Q: What does EAM (force field) give for the (100) face of Pd₂Au₈Ag (C2/m) (14.0 Å thick layer)?
A: The surface energy γ is 1.41 J m⁻².

Q: What does PBEsol give for the (001) face of Ti₃Ga₂N (P4₁32) (5.1 Å thick layer)?
A: The surface energy γ is 2.29 J m⁻².

Q: What does PBEsol give for the (112̄0) face of Fe₂PtNi (R3̄m) (5.2 Å thick layer)?
A: The surface energy γ is 2.29 J m⁻².

Q: What does r²SCAN give for the (001) face of YbAuIn₂ (Cmcm) (7.5 Å thick layer) (remark: doubtful: it includes the strain energy of another functional's geometry)?
A: The surface energy γ is 1.00 J m⁻².

Q: What does WC give for the (0001) face of Ga₃Bi (P6₃/mmc) (11.5 Å thick layer) (remark: doubtful: it includes the strain energy of another functional's geometry)?
A: The surface energy γ is 0.51 J m⁻².

Q: What does r²SCAN give for the (100) face of Ti₂Pd₃ (Cmcm) (14.1 Å thick layer)?
A: The surface energy γ is 1.97 J m⁻².

Q: What does SG4 give for the (100) face of YRh₃P (I4mm) (7.9 Å thick layer) (remark: doubtful: it includes the strain energy of another functional's geometry)?
A: The surface energy γ is 1.93 J m⁻².

Q: What does WC give for the (010) face of Ba₂PtAs₂ (C2/m) (8.5 Å thick layer) (remark: doubtful: it includes the strain energy of another functional's geometry)?
A: The surface energy γ is 0.90 J m⁻².

Q: What does BEEF-vdW give for the (110) face of Ca₂Ti₃O₈ (C2/m) (5.2 Å thick layer) (remark: doubtful: it includes the strain energy of another functional's geometry)?
A: The surface energy γ is 0.79 J m⁻².

Task: estimate the r²SCAN result for the (100) face of SrPt₂CuGa (I4̄m2) (6.3 Å thick layer).
Answer: surface energy γ 1.09 J m⁻²

Task: estimate the HSE06 result for the (100) face of B19 TiAu (Pmma) (9.2 Å thick layer) (remark: doubtful: it includes the strain energy of another functional's geometry).
Answer: surface energy γ 1.63 J m⁻²

Q: What does LDA (VWN) give for the (110) face of Sc₃Se (I4̄) (7.8 Å thick layer) (remark: doubtful: it includes the strain energy of another functional's geometry)?
A: The surface energy γ is 1.24 J m⁻².

Q: What does optB88-vdW give for the (100) surface of La2GeS5 (Pbam) (7.7 Å film) (remark: doubtful: it includes the strain energy of another functional's geometry)?
A: The surface energy γ is 0.66 J m⁻².

Task: estimate the LDA result for the (001) face of KGaH₂ (Cmcm) (18.0 Å thick layer) (remark: doubtful: it includes the strain energy of another functional's geometry).
Answer: surface energy γ 0.73 J m⁻²

Q: What does PET-OMat-S (machine-learned potential) give for the (010) face of LaRhSi₂ (P2₁/m) (8.2 Å thick layer)?
A: The surface energy γ is 1.11 J m⁻².

Q: What does r²SCAN give for the (100) face of Fe₄Co₃ (I4/mmm) (4.2 Å thick layer)?
A: The surface energy γ is 3.03 J m⁻².